With r²SCAN, we obtain for the ordered Zr0.25Ti0.75N(100) surface (space group I4/mmm, #139) (slab thickness = 6.5 Å) a surface energy σ of 1.41 J/m2. With PET-MAD-S 1.6 (machine-learned potential), we obtain for the RbLiHgF6(11-20) surface (space group P312, #149) (slab thickness = 8.1 Å) a surface energy σ of 0.35 J/m2. Calculations on the PdIn2(100) surface (space group I4/mcm, #140) (slab thickness = 13.1 Å) with HSE (remark: doubtful: it includes the strain energy of another functional's geometry) yield a surface energy σ of 0.89 J/m2. Calculations on the MgScRhPt(110) surface (space group F-43m, #216) (slab thickness = 4.5 Å) with MS-B86bl (remark: doubtful: it includes the strain energy of another functional's geometry) yield a surface energy σ of 1.46 J/m2. With PET-MAD-S 1.6 (machine-learned potential), we obtain for the Pd8As2P(100) surface (space group C2/m, #12) (slab thickness = 13.5 Å) a surface energy σ of 1.10 J/m2. Calculations on the BaReF6(11-20) surface (space group R-3m, #166) (slab thickness = 3.7 Å) with SevenNet-0 (machine-learned potential) yield a surface energy σ of 0.19 J/m2. Calculations on the (110) surface of Zr2AgIn (space group P4/mmm) (8.8 Å film) with r²SCAN+rVV10 yield a surface energy σ of 1.70 J/m2. With HISS, we obtain for the La2Rh3Ge(10-10) surface (space group P6_3/mmc, #194) (slab thickness = 9.7 Å) (remark: doubtful: it includes the strain energy of another functional's geometry) a surface energy σ of 1.18 J/m2. Calculations on the ordered Ta0.75Nb0.25P(100) surface (space group Imm2, #44) (slab thickness = 6.6 Å) with LDA (remark: doubtful: it includes the strain energy of another functional's geometry) yield a surface energy σ of 2.89 J/m2. Calculations on the (100) surface of SrIn2I4 (space group C2/m) (6.1 Å film) with PBEsol+D3(BJ) (remark: doubtful: it includes the strain energy of another functional's geometry) yield a surface energy σ of 0.15 J/m2. Calculations on the AuAg2In(100) surface (space group I-4m2, #119) (slab thickness = 8.3 Å) with MS1 (remark: doubtful: it includes the strain energy of another functional's geometry) yield a surface energy σ of 0.86 J/m2. With HSE, we obtain for the (110) surface of Sc4TiIn5 (space group P4/mmm) (4.4 Å film) (remark: doubtful: it includes the strain energy of another functional's geometry) a surface energy σ of 1.05 J/m2.